Simulation summary

Task: estimate the GGA-PBEsol result for Cu2O3 in Fdd2.
Answer: lowest optical phonon at the zone centre (negative if imaginary) 144.8 cm⁻¹

Q: What does r2SCAN meta-GGA give for a neutral missing O atom (VO) (3-fold site) in rhombohedral BaMnS2O8 in R-3, #148 (supercell size: 36 atoms)?
A: The mean outward shift of the defect site's first shell of neighbours is -0.177 Å and the largest shift of a host atom is 0.342 Å.

Task: estimate the WC result for the (100) surface of Na3TaS4 in I-42m (15.4 Å film) (remark: doubtful: it includes the strain energy of another functional's geometry).
Answer: surface energy 0.37 J/m²

Task: estimate the r2SCAN meta-GGA result for Zn substituting for Au in Pd2AuIn in P4/mmm (1 in 8).
Answer: substitution energy -0.26 eV

Q: What does HSE06 hybrid DFT give for a monoclinic Mg6S5Se(0 1 0) slab in C2/m, #12 (d_slab = 16.6 Å)?
A: The calculated smallest direct gap is 2.639 eV.

Task: estimate the r2SCAN meta-GGA result for a tetragonal ZrNiSi(1 0 0) slab in I4/mmm, #139 (d_slab = 11.1 Å).
Answer: density of states within about 0.2 eV of the Fermi level 0.705 states/eV per atom

Task: estimate the SevenNet-l3i5 (machine-learned potential) result for a neutral In-on-Sb antisite (site 2 of 5) in In3Al3PSb5 in P3m1 (36-atom cell, from the pure elements).
Answer: defect formation energy 1.19 eV

Task: estimate the r2SCAN meta-GGA result for a tetragonal Ti3FeIr2(1 0 1) slab in P4/mmm, #123 (d_slab = 8.4 Å).
Answer: work function 3.72 eV

Q: What does r2SCAN+SOC give for a neutral Ge vacancy in Zr4GaGeC2 in P-6m2 (32-atom cell)?
A: The density of states within about 0.4 eV of the Fermi level is 0.387 states/eV per atom.

Task: estimate the GGA-PBEsol result for orthorhombic Ru2BC3 in Fmm2, #42 (remark: doubtful: the cell and its end members may not have kept one structure).
Answer: energy of mixing from RuB2 and RuC2 in the Pmmn structure 86.29 meV/atom

Q: What does GGA-PBEsol give for the (110) surface of Pb4GeTe5 in I4 (21.3 Å film)?
A: The surface energy is 0.31 J/m².

Task: estimate the HSE06 hybrid DFT result for a monoclinic Li2PtO3(0 1 0) slab in C2/m, #12 (d_slab = 9.0 Å) (remark: doubtful: it includes the strain energy of another functional's geometry).
Answer: surface energy 3.30 J/m²

Q: What does GGA-PBEsol give for an AuCu3-type Pu3Ga(3 1 1) slab (d_slab = 6.7 Å) (remark: not the ground state)?
A: The work function is 3.12 eV.

Task: estimate the GGA-PBEsol result for Co substituting for Ir in IrRh in R-3m (1 in 16).
Answer: substitution energy 0.16 eV

Task: estimate the Stillinger-Weber (force field) result for tetragonal Hg2Zn3Te5 in I-4m2, #119.
Answer: elastic constant C44 19.32 GPa, Poisson's ratio (Hill average) 0.338, longitudinal speed of sound in a polycrystal 3.252 km/s, transverse speed of sound in a polycrystal 1.610 km/s and elastic Debye temperature 172.4 K

Task: estimate the HSE06 hybrid DFT result for a monoclinic FeBi2F8(0 1 0) slab in C2/m, #12 (d_slab = 3.7 Å).
Answer: surface energy 0.30 J/m²

Q: What does r2SCAN+SOC give for a hexagonal Ta2PdAl3(10-10) slab in P6_3/mmc, #194 (d_slab = 4.5 Å)?
A: The work function is 4.36 eV.

Task: estimate the r2SCAN meta-GGA result for a tetragonal CaLaZn(1 0 0) slab in I4mm, #107 (d_slab = 5.4 Å).
Answer: mean distance to the nearest neighbour 3.068 Å, distance between the film's outermost nuclei 3.811 Å and shortest distance between two atoms 2.926 Å

Task: estimate the HSE06 hybrid DFT result for a substitutional Mo impurity at the Sn site (MoSn) in cubic Nb3Sn (1 out of 8).
Answer: density of states within about 0.4 eV of the Fermi level 0.803 states/eV per atom

Q: What does r2SCAN meta-GGA give for Ga substituting for Au in Ba2AuZn3 in Fmmm (1 in 4)?
A: The lattice constant a is 9.207 Å, the lattice constant b is 9.199 Å, the lattice constant c is 15.91 Å, the mean distance from the doped site to its 3 nearest neighbours is 2.590 Å and the change in volume per atom is -0.095 %.

Q: What does HSEsol give for a neutral missing In atom (VIn) in trigonal ScInAl2N4 in P3m1, #156 (supercell size: 32 atoms)?
A: The calculated gap between filled and empty levels is 0.724 eV, the net spin moment of the cell is 3 μB and the largest spin moment on one atom is 0.545 μB.

Task: estimate the GGA-PBEsol result for the (110) surface of SrCaPtAu in F-43m (10.2 Å film).
Answer: work function 2.52 eV

Task: estimate the GGA-PBEsol result for a neutral missing Hf atom (VHf) (site 1 of 2) in monoclinic Hf4Nb2C3N3 in P2/m, #10 (supercell size: 24 atoms).
Answer: density of states within about 0.4 eV of the Fermi level 0.274 states/eV per atom

Q: What does optB88-vdW give for a neutral missing Hf atom (VHf) (site 1 of 4) in triclinic Hf3CN2 in P-1, #2 (24-site supercell, all Δμ = 0 relative to the elemental phases) (remark: doubtful: it includes the strain energy of another functional's geometry)?
A: The defect formation energy is 4.00 eV.